rev-vdW-DF2 run on Si(100)-(2×1):H with one H bonded to each Si of every dimer, band of the bend of SiH bonded to three Si (8 modes per cell) at the reacting site after the step Si-H* + MoCl5 → Si-MoCl4* + HCl, 1.2 nm² cell (remark: not checked against measurements; the product may have lower forms) finished: infrared intensity (per cell, field normal to the surface) = 1.1 km/mol
r2SCAN+rVV10 run on α-cristobalite SiO2(101) with 4.9 single silanols per nm², band of the O-H stretch of OH bonded to Hf (the highest in wavenumber of 3 such; one mode per cell) at the reacting site before the step Hf-O-H* + ZrCl4 → Hf-O-ZrCl3* + HCl (earlier: HfCl4 binds at O-H and loses Cl as HCl, then H2O replaces the grafted group's Cl with OH, releasing HCl (three times)), 1.6 nm² cell (remark: not checked against measurements) finished: infrared intensity (per cell, field normal to the surface) = 100 km/mol